Substitutional Cs on the Rb site in Rb2VF4 (rubidium vanadium fluoride) (I4/mmm) (1 of 8 replaced) was studied in r2SCAN+rVV10, where its substitution energy equals 0.04 eV.

The (010) surface of Sc2Te3 (Immm) (17.3 Å film) was studied in HSE06 hybrid DFT, where its calculated band gap equals 1.02 eV.